Simulation summary

PET-OMat-S (machine-learned potential) predicts that orthorhombic AlBNP (space group Pmm2) (remark: doubtful: it relaxed to a cell whose proportions differ from the given one's by over 8%) has a mean atomic volume of 11.4 Å^3/atom.
revPBE predicts that monoclinic AlNa₂O₄V (space group C2/m) (spins ferromagnetic) has a magnetic moment of 0.25 Bohr magnetons per atom.
r2SCAN meta-GGA predicts that monoclinic Al₃Ga₂N₆Sc (space group C2/m) has a mass density of 5.261 g/cc, an average nearest-neighbor distance ⟨d_NN⟩ of 2.034 Å, a lattice parameter a of 5.114 Å, a length of lattice vector b of 8.874 Å, a lattice parameter c of 5.145 Å and a β (conventional cell) of 109.1 degrees.
DFT (PBE) predicts that tetragonal LuO₄Ta (space group P-4m2) has a lowest zone-centre optic mode frequency (negative when imaginary) of -159.6 1/cm.
rev-vdW-DF2 predicts that hexagonal HfMoTe₄ (space group P-6m2) has a N(E) within ~0.2 eV of E_F of 0.302 states/eV per atom.
DFT-LDA gives monoclinic GeN₄Si₂ (space group Pm) a calculated smallest valence-to-conduction band gap at the same k-point of 4.042 eV.
vdW-DF-C09 predicts that Pb4SnSe4Te (space group R3m) (remark: doubtful) has a hole conductivity effective mass (directional harmonic mean) of 0.102 mₑ.
DFT (PBE) predicts that cubic CoTi (space group Pm-3m) (remark: without LO-TO splitting) has an ω_max(Γ) of 228 1/cm.